Simulation summary

Task: estimate the LDA on r2SCAN+rVV10 geometries result for a short-circuited W(110)/Hf0.5Zr0.5O2(001)/W(110) capacitor with a polar Pca2_1 film (single-domain ordered alloy film of 8 cation planes, atomically sharp contacts to bcc tungsten strained to match it, P with respect to cubic fluorite, 1/2 additional fluorine per outermost cation at the upper contact, polarized toward the lower contact) (remark: not checked against measurements; includes any change in the interface's reconstruction).
Answer: energy change from the stoichiometric interface (relative to F2 at 0 K, uncorrected) -3.97 eV per F added

Q: What does r2SCAN+rVV10 give for a short-circuited Ru(0001)/Hf0.5Zr0.5O2(111)/Ru(0001) capacitor with a polar Pca2_1 film (d = 6 cation planes, ordered cation sublattice, hcp Ru strained to be commensurate with the film, one domain, abrupt junctions, P referred to cubic fluorite, added F to outermost cation ratio of 1/2 at the top junction, P↓ (away from the top)) (remark: not checked against measurements; includes any change in the interface's reconstruction)?
A: The energy change from the stoichiometric interface (relative to F2 at 0 K, uncorrected) is -3.45 eV per F added.

Q: What does PBEsol with a finer k-mesh on r2SCAN+rVV10 geometries give for a short-circuited TiN(111)/Hf0.5Zr0.5O2(001)/TiN(111) capacitor with a polar Pca2_1 film and Ti-terminated electrodes (thickness 8 cation planes, ordered alloy, NaCl-type TiN strained to the film, abrupt single-domain model, cubic fluorite as the polarization reference, top interface with 1/2 additional F per outermost cation, polarization down (away from the top)) (remark: not checked against measurements; the reference film became distorted at an interface; includes any change in the interface's reconstruction)?
A: The energy change from the stoichiometric interface (relative to F2 at 0 K, uncorrected) is -4.38 eV per F added.